Computed values

## Li8PoTe3 in Pm-3m
DSH results
computed band gap: 3.5 eV